Compound	Space group	System	Functional	Remark	Result
hexagonal Sr$_3$PdSn$_3$Bi$_2$(10$\bar{1}$0) surface	P$\bar{6}$2m	7.1 Å film	DFT (PBEsol)	-	DOS within ~0.2 eV of E$_F$ 0.280 states/eV per atom
tetragonal TiNi$_4$Al$_5$	P4/mmm	-	r2SCAN+rVV10	-	DOS within ~0.2 eV of E$_F$ 0.471 states/eV per atom
RhCoP	P4/nmm	(100) surface, 8.7 Å film	DFT (PBEsol)	-	DOS within ~0.2 eV of E$_F$ 1.008 states/eV per atom
monoclinic W$_2$P$_3$	C2/m	-	HSE12s	-	DOS within ~0.2 eV of E$_F$ 0.250 states/eV per atom
monoclinic Pd$_4$Au$_3$Sn$_2$(010) surface	C2/m	6.2 Å film	HSE06 hybrid DFT	doubtful	DOS within ~0.2 eV of E$_F$ 0.244 states/eV per atom
Ni2Sn3	-	(0001) film, about 11 Å thick, with Au for the outermost Ni	HSE06 hybrid DFT	-	DOS within ~0.2 eV of E$_F$ 0.445 states/eV per atom
Mn2CoO6	P-31m	-	rev-vdW-DF2+SOC	doubtful: the run may have ended in a false, metastable or unconverged electronic or spin state	DOS within ~0.2 eV of E$_F$ 0.391 states/eV per atom
monoclinic Nb$_2$WMo$_6$	C2/m	-	r2SCAN+SOC	-	DOS within ~0.2 eV of E$_F$ 0.485 states/eV per atom
rhombohedral Ru$_5$Ni(10$\bar{1}$0) surface	R32	8.0 Å film	DFT (PBEsol)	-	DOS within ~0.2 eV of E$_F$ 1.450 states/eV per atom
hexagonal Au$_5$Ag	P$\bar{6}$2m	-	HSE06 hybrid DFT	-	DOS within ~0.2 eV of E$_F$ 0.249 states/eV per atom
tetragonal Ir$_8$Co(100) surface	I4/mmm	8.0 Å film	DFT-LDA	-	DOS within ~0.2 eV of E$_F$ 1.301 states/eV per atom; spin polarization ratio near the Fermi energy -3.59 %; max. atomic spin moment m$_s$ 0.874 μ_B
orthorhombic In$_2$Sn$_5$	Immm	-	r2SCAN meta-GGA	-	DOS within ~0.2 eV of E$_F$ 0.481 states/eV per atom
CaY2Te3	-	(010) film, about 9 Å thick, with Pb for the outermost Ca	DFT-LDA	-	DOS within ~0.2 eV of E$_F$ 0.712 states/eV per atom
hexagonal U$_2$Co$_3$Si(10$\bar{1}$0) surface	P6$_3$/mmc	13.1 Å film	optPBE-vdW	-	DOS within ~0.2 eV of E$_F$ 1.657 states/eV per atom; spin polarization ratio near the Fermi energy 10.06 %; max. atomic spin moment m$_s$ 1.555 μ_B
BaMgAu	-	(101) thin film, about 12 Å thick (on the ordered crystal's own axes), with Si for the outermost Au	DFT (PBEsol)	-	DOS within ~0.2 eV of E$_F$ 0.685 states/eV per atom
In2CoNiSb2	-	(11-20) film, about 9 Å thick ({110} on the underlying cubic axes), with Au for the outermost Co	HSE06 hybrid DFT	-	DOS within ~0.2 eV of E$_F$ 0.276 states/eV per atom
orthorhombic Nb$_2$Co$_3$Cu(010) surface	Ama2	12.3 Å film	HSE06 hybrid DFT	-	DOS within ~0.2 eV of E$_F$ 0.442 states/eV per atom; spin polarization ratio near the Fermi energy 7.22 %; max. atomic spin moment m$_s$ 2.163 μ_B
tetragonal Ta$_2$MoMn	P4/mmm	-	PBEsol+SOC	-	DOS within ~0.2 eV of E$_F$ 0.687 states/eV per atom
rhombohedral Au$_2$Sn$_3$(10$\bar{1}$1) surface	R$\bar{3}$c	8.8 Å film	HSE06 hybrid DFT	-	DOS within ~0.2 eV of E$_F$ 0.347 states/eV per atom
orthorhombic VMo$_2$(010) surface	Cmcm	19.5 Å film	r2SCAN+D3(BJ)	doubtful: the k-mesh, or the interpolation on it, may be too coarse	DOS within ~0.2 eV of E$_F$ 0.618 states/eV per atom
tetragonal ErTiGe(001) surface	P4/nmm	7.6 Å film	DFT (PBEsol)	-	DOS within ~0.2 eV of E$_F$ 3.110 states/eV per atom; spin polarization ratio near the Fermi energy -68.99 %; max. atomic spin moment m$_s$ 2.492 μ_B
tetragonal Ca$_4$In$_2$O(001) surface	I4$_1$/amd	6.8 Å film	DFT (PBEsol)	doubtful	DOS within ~0.2 eV of E$_F$ 0.825 states/eV per atom
tetragonal La$_3$Ag$_2$Zn(101) surface	P4/mmm	10.6 Å film	TASK	doubtful	DOS within ~0.2 eV of E$_F$ 0.713 states/eV per atom
monoclinic YHf$_5$N$_6$(010) surface	C2/m	4.8 Å film	vdW-DF-cx	-	DOS within ~0.2 eV of E$_F$ 0.616 states/eV per atom
rhombohedral AlNbC$_2$(11$\bar{2}$0) surface	R$\bar{3}$m	6.2 Å film	DFT (PBEsol)	doubtful	DOS within ~0.2 eV of E$_F$ 0.211 states/eV per atom
tetragonal InSn$_3$Se$_4$(110) surface	P4/mmm	11.8 Å film	HSE03	doubtful: the cells may differ in a second way, such as a distortion that only some of them made, so their differences needn't come from the stated change	DOS within ~0.2 eV of E$_F$ 0.144 states/eV per atom
trigonal HfZrCTe(11$\bar{2}$0) surface	P$\bar{3}$m1	8.7 Å film	MS1	-	DOS within ~0.2 eV of E$_F$ 0.561 states/eV per atom
MnNi4Ge	C2/m	(100) surface, 3.7 Å film	HSEsol	doubtful	DOS within ~0.2 eV of E$_F$ 0.270 states/eV per atom
tetragonal Sr$_2$TcO$_4$(001) surface	I4/mmm	12.8 Å film	HLE17	-	DOS within ~0.2 eV of E$_F$ 0.386 states/eV per atom
tetragonal HfPd$_2$Ag(110) surface	P4/mmm	7.2 Å film	HSE12s	doubtful	DOS within ~0.2 eV of E$_F$ 0.385 states/eV per atom
tetragonal Mo$_5$Pt$_4$(110) surface	I4/mmm	5.9 Å film	HISS	-	DOS within ~0.2 eV of E$_F$ 0.565 states/eV per atom
CoPt8	I4/mmm	(100) surface, 12.4 Å film	HSE06 hybrid DFT	-	DOS within ~0.2 eV of E$_F$ 0.574 states/eV per atom; spin polarization ratio near the Fermi energy -14.97 %; max. atomic spin moment m$_s$ 2.527 μ_B